orthorhombic Hf₃SiO₈ in Immm, no. 71 | PBEsol | energy of formation -3.21 eV/atom